DFT results

hybrid DFT (HSE06) run on ordered Mg₀.₂₅Zn₀.₇₅Se (P4̄3m), Sn atom occupying a Se lattice site, ordered alloy (remark: a charge may not be stable) finished: ZPL energy for electron capture by the +1 charge state = 1.48 eV, relaxation energy E_rel (electron capture, initial charge +1) = 0.49 eV, mean phonon energy ħω for electron capture at q = +1 = 21 meV, lower bound to the Huang-Rhys S factor for electron capture at a centre in charge state +1 = 23.4, classical nonradiative multiphonon (NMP) barrier for electron capture in charge state +1 = 0.49 eV, PL band maximum ħω_max for radiative capture of a CBM electron in charge state +1 = 0.99 eV
hybrid DFT (HSE06) run on InAlP2 (P-4m2), Na on Al's site finished: ZPL energy for electron capture by the -1 charge state = 1.60 eV, relaxation energy E_rel (electron capture, initial charge -1) = 0.33 eV, mean phonon energy ħω for electron capture at q = -1 = 29 meV, lower bound to the Huang-Rhys S factor for electron capture at a centre in charge state -1 = 11.2, classical nonradiative multiphonon (NMP) barrier for electron capture in charge state -1 = 1.25 eV, PL band maximum ħω_max for radiative capture of a CBM electron in charge state -1 = 1.28 eV